First-principles data

crystal & case & method & remark & result \\
\hline
the aqueous cleavage of the Hf-O bond of Hf(OH)3-OHf(OH)3 (a cluster model of HfO2) by HO2⁻ (keeping its O-O bond) & 3 further explicit waters, etchant at 1 mol/L, a path on which the metal first binds the new group & ωB97M-V/SMD//B3LYP-D4 & this method missed its lab check; includes the metal's uptake of water; the metal may hold too few waters; forms with a further bridge, which can be much lower, were left out & TS3 electronic energy (H transfer, vs. free reactants) -227.9 kJ/mol \\
Si(NH₂)(OH)₂-NHSiH₃ + 2 HF reaction in water (Si–N cleavage, silicon nitride cluster model) & 1 M pre-complexed etchant, +3 explicit H2O, associative route & ωB97M-V/SMD//B3LYP-D4 & this method missed its lab check; no saddle was found, so a constrained structure stands in for it & electronic energy ΔE of the third TS (rupture of the Si–N bond) measured from the isolated reactants -93.3 kJ/mol \\
aqueous-phase oxidation of Ge(SiH₃)(OH)₂-SiH₃ (a model cluster for SiGe) with H₂O₂ at the Ge-Si bond & 6 more waters included explicitly, 1 mol dm⁻³ etchant, oxidation proceeds stepwise & ωB97M-V/SMD//B3LYP-D4 & this method missed its lab check; no saddle was found, so a constrained structure stands in for it & electronic energy ΔE of the third TS (rupture of the Ge–Si bond) measured from the isolated reactants 0.6 kJ/mol \\
the aqueous oxidation of the Ge-Si bond of GeHF2-SiH3 (a cluster model of SiGe) by H2O2 & 3 further explicit waters, etchant at 1 mol/L, multistep oxidation & ωB97M-V/SMD//B3LYP-D4 & this method missed its lab check & electronic energy of the third transition state relative to the separated reactants (Ge-O forms, O-O breaks and 2 H transfers) 28.1 kJ/mol \\